- Bi1 Fe1 Mg2 O6 (R3): r2SCAN meta-GGA bulk modulus B$_0$ 160 GPa
- B6 O18 Sc1 Sr6 Y1 (R$\bar{3}$): r2SCAN meta-GGA bulk modulus B$_0$ 78 GPa
- Co1 Ga1 La2 O6 (R$\bar{3}$): r²SCAN+rVV10 bulk modulus B$_0$ 202 GPa
- B2 K3 O6 Y1 (Pnnm): r2SCAN meta-GGA bulk modulus B$_0$ 77 GPa
- Li4Ti2O5 (Cmmm): r2SCAN meta-GGA bulk modulus B$_0$ 147 GPa
- Ag1 Ga1 Mg2 S4 (Pmn2$_1$): r²SCAN+rVV10 bulk modulus B$_0$ 65 GPa
- SmAuAs2 (Pnma): r2SCAN meta-GGA bulk modulus B$_0$ 77 GPa
- NaMg4Ga (Pmma): r2SCAN meta-GGA bulk modulus B$_0$ 31 GPa
- Cd1 N2 Ti3 (P6$_3$/mmc): r2SCAN meta-GGA bulk modulus B$_0$ 166 GPa
- Ge1 Sb4 Sn1 Zn2 (I$\bar{4}$): r2SCAN meta-GGA bulk modulus B$_0$ 50 GPa
- C1 Co3 Sc1 (Pm$\bar{3}$m): r2SCAN meta-GGA bulk modulus B$_0$ 176 GPa
- Al9 Cu3 Na1 (C2/m): r2SCAN meta-GGA bulk modulus B$_0$ 91 GPa